hexagonal actinium iron hydride AcFe2H6 (P6/mmm, #191) by r²SCAN => formation enthalpy -0.3 eV atom⁻¹
monoclinic magnesium tin oxide MgSn2O5 (C2/c, #15) by the RPA on formation and cohesion (on r2SCAN's orbitals) (remark: from white Sn) => RPA energy of formation ΔE_f -2.18 eV atom⁻¹